First-principles data

Within r²SCAN, Ca2Au9Zn3 in C222 is found to have a net magnetic moment of 0.00 μB/atom.
VTi5C5 in No. 12 was studied in PBEsol, where its formation energy equals -0.81 eV/atom.
Within r²SCAN, Zr8Ge7RuO32 in C2 is found to have a largest atomic moment of 1.03 μB, a magnetisation of 0.00 T and a lead of parallel spins over the best other order of -2 meV per magnetic atom.
Within TASK, InY3S6 in No. 36 is found to have a calculated excess of the least direct gap over the band gap in TASK of 0.20 eV.